Within DFT-LDA, the (10-10) surface of Fe2P-type Pd2Ge (11.5 Å film) is found to have a mean distance to the nearest neighbour of 2.460 Å, a distance between the film's outermost nuclei of 9.785 Å and a shortest distance between two atoms of 2.389 Å.
Within optB88-vdW, an I-for-Te substitution (site 5 of 7) in trigonal GeBi2Sb2Te7 (P3m1) (1 in 21) is found to have a calculated widest gap near the Fermi level of 0.262 eV and a calculated gap between filled and empty levels of 0.000 eV.
Within DFT-LDA, the (10-10) surface of NiAs-type chromium monoantimonide (13.5 Å film) is found to have a spin polarisation near the Fermi level of 27.14 % and a largest spin moment on one atom of 2.621 μB.
The (100) surface of BaRh2AsP (I4mm) (5.9 Å film) was studied in DFT (PBEsol), where its density of states within about 0.2 eV of the Fermi level equals 0.686 states/eV per atom.
Within r2SCAN meta-GGA, a neutral Se-on-Te antisite defect (next to 2 Cd and 4 Mg) in orthorhombic ordered Mg0.5Cd0.5Se0.25Te0.75 (Pmmm) (32-atom cell) is found to have a density of states within about 0.4 eV of the Fermi level of 0.094 states/eV per atom.
The (010) surface of Mg2Zn4S3Te3 (Cm) (12.4 Å film) was studied in HSE06@PBE, where its calculated smallest direct gap equals 2.579 eV.
Within DFT (PBEsol), the (100) surface of α-cristobalite germanium oxide (5.0 Å film) is found to have a mean distance to the nearest neighbour of 1.777 Å, a distance between the film's outermost nuclei of 2.265 Å and a shortest distance between two atoms of 1.765 Å.
The (010) surface of orthorhombic ordered Sc0.5Al0.5N (Pmmn) (10.9 Å film) was studied in r2SCAN meta-GGA (remark: doubtful: it includes the strain energy of another functional's geometry), where its surface energy equals 1.15 J/m².
The (010) surface of γ-YDS (P21/c) (16.2 Å film) was studied in r2SCAN meta-GGA, where its ionization potential equals 6.73 eV.
Within DFT (PBEsol), the (11-20) surface of trigonal ordered Cd0.5Hg0.5S0.5Se0.5 (P3m1) (6.5 Å film) is found to have an ionization potential of 5.84 eV.
Within DFT (PBE), monoclinic ordered In0.6Al0.4P0.4As0.6 (Cm) is found to have a lattice constant a of 7.230 Å, a lattice constant b of 4.176 Å and a lattice constant c of 17.29 Å.
A Pb-for-Al substitution (6-fold site) in rhombohedral aluminium oxide (R3m) (1 in 14) was studied in r2SCAN meta-GGA, where its lattice constant a equals 3.060 Å, its lattice constant c equals 17.43 Å, its mean distance from the doped site to its 6 nearest neighbours equals 2.285 Å and its change in volume per atom equals 4.338 %.